Calculated properties

Q: What does RPBE on r²SCAN geometries give for a Cu-on-Si substitution (Cu$_{Si}$) in Pd$_2$Si (palladium silicide) (space group No. 189) (most stable of the symmetry-inequivalent sites) (remark: not checked against measurements)?
A: The dissolution energy of Cu with elemental bulk Cu and Si as reference states is 1.43 eV.

Task: estimate the optB86b-vdW on r²SCAN geometries result for a Ga-on-Ti substitution (Ga$_{Ti}$) in TiC (titanium carbide) (space group No. 225) (chemical-potential range limited by precipitation of the pure elements or by vacancies forming spontaneously, without other compounds as competing phases) (remark: not checked against measurements).
Answer: solution energy of Ga under Ti-rich conditions, relative to bulk Ga 4.57 eV and solution energy of Ga under C-rich conditions, relative to bulk Ga 3.71 eV

Q: What does PBEsol on r²SCAN geometries give for Ti on Ta's site in Ta2C (space group P-3m1) (remark: not checked against measurements)?
A: The dissolution energy of Ti with elemental bulk Ti and Ta as reference states is -0.10 eV.

Q: What does r2SCAN give for Pd on Os's site in OsAl (space group Pm-3m) (remark: not checked against measurements)?
A: The dissolution energy of Pd with elemental bulk Pd and Os as reference states is -1.17 eV.